crystal, case, functional, remark, result
dissociative attachment process e + AlFCl2 → F + AlCl2⁻ in the gas phase, -, B2GP-PLYP-D3(BJ)//ωB97X-D3(BJ), not checked against measurements, thermochemical threshold energy at 0 K 4.30 eV
gas-phase reaction YF2 → YF + F, -, ωB97M(2)//PBE0-D3(BJ), not checked against measurements, bond dissociation enthalpy at 298 K 607.1 kJ/mol
gas-phase reaction [InMe2(OAc)]2 → 2 InMe2(OAc), -, ωB97M(2)//PBE0-D3(BJ), not checked against measurements, dissociation enthalpy at 298 K 86.8 kJ/mol
zircon-type hafnium(IV) silicate, "Hf vacancy, total spin moment of 1 μB in the -1 charge state and 0 μB in the -2 charge state", HSE06, one charge is never the lowest (negative U); such values missed their lab check, emission width at 0 K (electron capture at charge -1) 0.63 eV
CaMgSi2O6 with an amorphous structure, "reaction Mg-O + H2O → Mg-OH + H-O of one molecule with one Mg-O bond, at one 2.1 Å bond picked for a low transition state, with the attacked Mg bonded to 4 O, and the leaving O to 1 Si, 1 Mg and 2 Ca at angles of 92°, 97° and 110° to the bond", r2SCAN+rVV10, this method missed its lab check on reaction energies; a learned potential made the glass; other bonds change too; the search is unsure in glasses with a metal; the molecule falls apart with next to no barrier; includes a lasting rearrangement of the glass, "free energy of reaction (each gas at 1 bar, 25 °C) -0.07 eV; free energy of reaction (each gas at 1 bar, 400 °C) 0.58 eV; free energy of reaction (each gas at 1 bar, 900 °C) 1.41 eV"
gaseous GaCl2(dmp), name: dichloro(3-dimethylaminopropyl)gallium, ωB97M-V//ωB97X-D3(BJ), not checked against measurements, vertical ionization energy 9.55 eV; adiabatic ionization energy 8.54 eV; adiabatic electron affinity (the anion is rearranged) 0.12 eV; anion vertical detachment energy (the anion is rearranged) 2.34 eV
an antiparallel bilayer of HfS2 on ZrS2 in AbC BaC stacking, "sites lettered from the bottom, anions in capitals, strained to a common lattice", LDA, not checked against measurements, valence band maximum relative to the vacuum above -6.434 eV; conduction band minimum relative to the vacuum above -5.641 eV
Ge–Si oxidation by HO2⁻(aq) in SiGe modeled as the Ge(SiH3)(OH)2-SiH3 cluster, "1 further explicit water, etchant at 1 mol/L, multistep oxidation", DLPNO-CCSD(T)/CBS//B3LYP-D4 plus ωB97M-V/SMD solvation, "this method missed its lab check; with so few waters the separated reactants lie too high, so the etchant seems too reactive; ωB97M-V's barriers for Ge and SiGe are far above those from measured etch rates", "Gibbs energy barrier at 25 °C (largest rise from the reactants or any minimum reached first) 32.5 kJ/mol; log10 of the Eyring rate per bond in s⁻¹ (25 °C, 1 mol/L of etchant) 7.1"